reaction Ru(C6H6)(chd)* → Ru(chd)* + C6H6* on Ru(10-15), chd: 1,3-cyclohexadiene; harmonic transition-state theory on optB88-vdW//rev-vdW-DF2 (remark: the same calculation in rev-vdW-DF2 missed its lab check on barriers; no saddle, as the path falls straight to the products); log10 of the forward rate constant in s⁻¹ (200 °C) 13.0; log10 of the forward rate constant in s⁻¹ (300 °C) 13.1; log10 of the forward rate constant in s⁻¹ (400 °C) 13.1; log10 of the backward rate constant in s⁻¹ (300 °C, per site at unit coverages) -5.0; log10 of the reaction probability per collision from the gas (300 °C) 0.0
gaseous tris(tert-butoxo)bismuth (Bi(OtBu)3), Bi atom (bonded to 3 O), isolated gas-phase molecule; PBEsol ΔSCF on r2SCAN+rVV10 geometries (remark: its lab check passed, but lacked some of these elements; its calibration, in a metal, may not carry over); core-level Bi 4f7/2 binding energy (from the vacuum level, calibrated to one measured line) 164.48 eV
adlayer of Cp on Co/Si-terminated CoSi2(110), supercell area of 1.62 nm²; optB88-vdW//rev-vdW-DF2 (remark: not checked against measurements; the surface itself rearranges); mean formation energy per adsorbate (3.1 per nm², against CH4(g) and H2(g)) 5.29 eV
interstitial hydrogen in amorphous indium gallium zinc oxide (In:Ga:Zn = 2:1:1), defect charge -1, In–H bond of 1.80 Å, H to nearest O 2.62 Å; r2SCAN (remark: a learned potential made the glass; this method's wavenumbers just missed their lab check); highest harmonic wavenumber of H 1502 cm-1; Bader charge of H -0.44 e